{"formula": "SnAlPt5", "sg": "No. 123", "xc": "PBEsol", "remark": "without LO-TO splitting", "highest zone-center phonon frequency [cm-1]": 240}
{"formula": "NiPtRuSi3", "sg": "No. 160", "xc": "PBEsol", "remark": "without LO-TO splitting", "highest zone-center phonon frequency [cm-1]": 397}
{"formula": "InZnAg", "sg": "No. 216", "xc": "r2SCAN", "remark": "without LO-TO splitting", "highest zone-center phonon frequency [cm-1]": 151}
{"formula": "CNH6F", "sg": "No. 160", "case": "biaxially strained by +1.5% in the (0001) plane", "xc": "PBEsol+D3(BJ)", "remark": "without LO-TO splitting", "highest zone-center phonon frequency [cm-1]": 3013}
{"formula": "IrTiGe", "sg": "No. 187", "xc": "HSE06", "remark": "without LO-TO splitting", "highest zone-center phonon frequency [cm-1]": 267}
{"formula": "Na3ClBr2", "sg": "No. 164", "xc": "LDA", "remark": "without LO-TO splitting", "highest zone-center phonon frequency [cm-1]": 229}
{"formula": "LaAg4In", "sg": "Cmmm", "xc": "HSE06", "remark": "without LO-TO splitting", "highest zone-center phonon frequency [cm-1]": 190}
{"formula": "W7Cr2V3", "sg": "No. 71", "case": "biaxially strained by +1.2% in the (100) plane", "xc": "r2SCAN", "remark": "without LO-TO splitting", "highest zone-center phonon frequency [cm-1]": 316}
{"formula": "PtCo2Ti", "sg": "No. 123", "case": "biaxially strained by -2.25% in the (001) plane", "xc": "r2SCAN", "remark": "doubtful; without LO-TO splitting", "highest zone-center phonon frequency [cm-1]": 272}
{"formula": "CaLaPdZn2", "sg": "Imm2", "case": "+2.4% biaxial strain in the (100) plane", "xc": "SevenNet-l3i5 (machine-learned potential)", "remark": "without LO-TO splitting", "highest zone-center phonon frequency [cm-1]": 199}
{"formula": "Ti2N", "sg": "No. 194", "xc": "SevenNet-0 (machine-learned potential)", "remark": "without LO-TO splitting", "highest zone-center phonon frequency [cm-1]": 472}
{"formula": "HfTaIn4", "sg": "P4/mmm", "xc": "HSE06", "remark": "without LO-TO splitting", "highest zone-center phonon frequency [cm-1]": 166}